{"formula": "rhombohedral AlCdPS", "sg": "R3m", "xc": "PBEsol", "mean long-wavelength refractive index": 2.689}
{"formula": "tetragonal ordered Rb0.5K1.5S", "sg": "P-4m2", "xc": "PBEsol", "mean long-wavelength refractive index": 1.788, "extraordinary minus ordinary refractive index": 0.001}
{"formula": "tetragonal ordered AlAs0.8Sb0.2", "sg": "I-4", "xc": "PBEsol", "mean long-wavelength refractive index": 3.187}
{"formula": "orthorhombic Sn2HfGeO8", "sg": "Cmm2", "xc": "PBEsol", "mean long-wavelength refractive index": 2.142}
{"formula": "rhombohedral Al7PAs6", "sg": "R3m", "xc": "PBEsol", "mean long-wavelength refractive index": 3.053}
{"formula": "BeZnS2", "sg": "I-42d", "xc": "PBEsol", "mean long-wavelength refractive index": 2.402, "extraordinary minus ordinary refractive index": -0.033}
{"formula": "trigonal MgNaTeI", "sg": "P3m1", "xc": "PBEsol", "mean long-wavelength refractive index": 2.145, "extraordinary minus ordinary refractive index": -0.082}
{"formula": "hexagonal TaLiO2", "sg": "P6_3/mmc", "xc": "PBEsol", "mean long-wavelength refractive index": 2.777}
{"formula": "rhombohedral KNaO", "sg": "R3m", "xc": "PBEsol", "mean long-wavelength refractive index": 1.833}
{"formula": "tetragonal Li4OBrI", "sg": "I4mm", "xc": "PBEsol", "mean long-wavelength refractive index": 1.973, "extraordinary minus ordinary refractive index": -0.025}
{"formula": "rhombohedral InNaS2", "sg": "R3m", "xc": "PBEsol", "mean long-wavelength refractive index": 2.444}
{"formula": "trigonal YCsTe2", "sg": "P-3m1", "xc": "PBEsol", "mean long-wavelength refractive index": 2.613}
{"formula": "NaMg2AlTe4", "sg": "I-42m", "xc": "PBEsol", "mean long-wavelength refractive index": 2.382, "extraordinary minus ordinary refractive index": 0.024}
{"formula": "MgV2O6", "sg": "C2/m", "case": "+1.6% biaxial strain in the (001) plane, other dimensions held", "xc": "PBEsol", "mean long-wavelength refractive index": 2.008}
{"formula": "Sr2Sn4TeS5", "sg": "C2", "xc": "r2SCAN", "remark": "doubtful", "mean long-wavelength refractive index": 3.246}
{"formula": "rhombohedral AlGaS3", "sg": "R3c", "xc": "PBEsol", "mean long-wavelength refractive index": 2.982}